DFT results

transition-state theory on optB88-vdW//r²SCAN+rVV10 predicts that the reaction O-H* + InMe3 → O-InMe2* + CH4 (InMe3 = trimethylindium) at a full inhibitor layer of (dimethylamino)trimethylsilane (bound by SiMe3(NMe2) + H* → SiC3H9* + C2H7N; 2.8 per nm²) on amorphous SiO2 with 4.1 OH/nm² (at a gas pressure of 10 Pa, in a 1.45 nm² simulation cell) (remark: not checked against measurements; one patch of a glass that a learned potential made; the slab has a lower form; with estimated vibrations) has an activation energy for reaction out of the adsorbed state from the Arrhenius equation at 250 °C of 1.28 eV, a log10 of the first-order rate constant for reaction of the adsorbed species, in s⁻¹, at 250 °C of -2.9, a log10 of the back-reaction rate constant in s⁻¹ at 250 °C of -4.1 and a lg of the reactive collision probability at the surface at 250 °C of -13.2.

transition-state theory on rev-vdW-DF2//r²SCAN+rVV10 gives the reaction HfCp(OMe)3 → C8H13HfO3* + H* (by C-H scission; HfCp(OMe)3 = (cyclopentadienyl)trimethoxohafnium) at a full inhibitor layer of acetic acid (bound by AcOH → C2H3O2* + ½ H2; 7.4 per nm²), less one molecule per cell, on pristine W(110) (at a gas pressure of 10 Pa, in a 1.48 nm² simulation cell) (remark: not checked against measurements; with estimated vibrations) an activation energy for reaction out of the adsorbed state from the Arrhenius equation at 250 °C of 1.51 eV, a log10 of the first-order rate constant for reaction of the adsorbed species, in s⁻¹, at 250 °C of -7.5 and a lg of the reactive collision probability at the surface at 250 °C of -25.0.

transition-state theory on HSE06-D3(BJ)//r²SCAN+rVV10 gives the reaction [C5H9O2]* + MoCl5 → Cl* + [C5H9O2]MoCl4* at a full inhibitor layer of pivalic acid (bound by tBuCOOH + OH* → C5H9O2* + H2O; 3.6 per nm²) on amorphous Al2O3 with 7.2 OH/nm² (at a gas pressure of 10 Pa, in a 1.11 nm² simulation cell) (remark: not checked against measurements; from a constrained structure, not a true saddle; its electronic state is in doubt; one patch of a glass that a learned potential made; the slab has a lower form; with estimated vibrations) an activation energy for reaction out of the adsorbed state from the Arrhenius equation at 400 °C of 3.70 eV, a log10 of the first-order rate constant for reaction of the adsorbed species, in s⁻¹, at 400 °C of -17.4 and a lg of the reactive collision probability at the surface at 400 °C of -31.1.

transition-state theory on optB88-vdW//r²SCAN+rVV10 predicts that the reaction Ru(chd)(CO)3 → Ru(chd)(CO)2* + CO* (Ru(chd)(CO)3 = tricarbonyl(1,3-cyclohexadiene)ruthenium) on bare Mo(110) (1.12 nm² cell, gas at 10 Pa) (remark: r2SCAN+rVV10 missed its lab check on sticking probabilities) has an activation energy for reaction out of the adsorbed state from the Arrhenius equation at 250 °C of 0.36 eV, a log10 of the first-order rate constant for reaction of the adsorbed species, in s⁻¹, at 250 °C of 9.6, a log10 of the back-reaction rate constant in s⁻¹ at 250 °C of 8.1 and a log10 of the one-way (forward) rate per site in s⁻¹ at 250 °C, with no reverse reaction of 4.2.

transition-state theory on rev-vdW-DF2//r²SCAN+rVV10 gives the reaction Ta(NMe2)5 → C10H29N5Ta* + H* (by C-H scission; Ta(NMe2)5 = pentakis(dimethylamido)tantalum) at a full inhibitor layer of bis(dimethylamino)dimethylsilane (bound by SiMe2(NMe2)2 → SiC6H17N2* + ½ H2; 1.9 per nm²) on pristine Ru(0001) (at a gas pressure of 10 Pa, in a 1.57 nm² simulation cell) (remark: not checked against measurements; an unconfirmed saddle; the inhibitors move aside, over an unknown barrier; with estimated vibrations) an activation energy for reaction out of the adsorbed state from the Arrhenius equation at 250 °C of 1.62 eV, a log10 of the first-order rate constant for reaction of the adsorbed species, in s⁻¹, at 250 °C of -6.0 and a lg of the reactive collision probability at the surface at 250 °C of -20.9.

transition-state theory on r²SCAN+rVV10 predicts that the reaction [C2H3O2]* + Mo(CO)6 → [C2H3O2]Mo(CO)5* + CO at a full inhibitor layer of acetic acid (bound by AcOH + NH2* → C2H3O2* + NH3; 4.3 per nm²) on a-Si3N4 with 4.3 NH2/nm² and 4.3 NH/nm² (at a gas pressure of 10 Pa, in a 1.16 nm² simulation cell) (remark: not checked against measurements; its edge-sharing tetrahedra may be unusually reactive; one patch of a glass that a learned potential made; the slab has a lower form; with estimated vibrations) has an activation energy for reaction out of the adsorbed state from the Arrhenius equation at 250 °C of 1.28 eV, a log10(ν / s⁻¹) of the reaction out of the adsorbed state at 250 °C of 12.1, a log10 of the first-order rate constant for reaction of the adsorbed species, in s⁻¹, at 250 °C of -0.2, a log10 of the back-reaction rate constant in s⁻¹ at 250 °C of 9.6 and a lg of the reactive collision probability at the surface at 250 °C of -11.8.

transition-state theory on optB88-vdW//r²SCAN+rVV10 gives the reaction O-H* + HfCpCl3 → O-HfCl3* + CpH (HfCpCl3 = trichloro(cyclopentadienyl)hafnium) at a full inhibitor layer of bis(dimethylamino)dimethylsilane (bound by SiMe2(NMe2)2 + H* → SiC4H12N* + C2H7N; 1.7 per nm²), less one molecule per cell, on amorphous HfO2 with 6.7 OH per nm² (1.19 nm² cell, gas at 10 Pa) (remark: not checked against measurements; a higher saddle may lie on the way; an unconfirmed saddle; one patch of a glass that a learned potential made; other bonds change too; with estimated vibrations) an activation energy for reaction out of the adsorbed state from the Arrhenius equation at 250 °C of 0.46 eV, a log10 of the first-order rate constant for reaction of the adsorbed species, in s⁻¹, at 250 °C of 8.6 and a lg of the reactive collision probability at the surface at 250 °C of -0.1.

transition-state theory on optB88-vdW//r²SCAN+rVV10 gives the reaction Ru(EtCp)2 → C14H17Ru* + H* (by C-H scission, on the surface's metal atoms; Ru(EtCp)2 = bis(ethylcyclopentadienyl)ruthenium) at a full inhibitor layer of bis(dimethylamino)dimethylsilane (bound by SiMe2(NMe2)2 → SiC4H12N* + C2H6N*; 1.1 per nm²), less one molecule per cell, on bare TiN(100) (1.78 nm² cell, gas at 10 Pa) (remark: not checked against measurements; from a constrained structure, not a true saddle; with estimated vibrations) an activation energy for reaction out of the adsorbed state from the Arrhenius equation at 250 °C of 1.16 eV, a log10 of the first-order rate constant for reaction of the adsorbed species, in s⁻¹, at 250 °C of 2.3, a log10 of the back-reaction rate constant in s⁻¹ at 250 °C of -0.7 and a lg of the reactive collision probability at the surface at 250 °C of -5.4.